crystal  case  theory  remark  +3/0 ionization level above the VBM of bixbyite In$_{2}$O$_{3}$ [eV]  0/-1 ionization level above the VBM of bixbyite In$_{2}$O$_{3}$ [eV]
O vacancy with one extra N atom near the interface between (001)-oriented bixbyite In$_{2}$O$_{3}$ and an amorphous Al$_{2}$O$_{3}$ overlayer  in bixbyite In$_{2}$O$_{3}$, 2.4 Å from interface 1  HISS  one site in one model; the same calculation in HSE06 missed its lab check  2.07  2.50